When Ge<sub>4</sub>Zn<sub>2</sub>O<sub>4</sub>Br<sub>3</sub>Cl (P1) is calculated with rev-vdW-DF2, the mixing enthalpy with respect to C2/m Ge<sub>2</sub>ZnO<sub>2</sub>Cl<sub>2</sub> and C2/m Ge<sub>2</sub>ZnO<sub>2</sub>Br<sub>2</sub> is 1.011 meV per atom.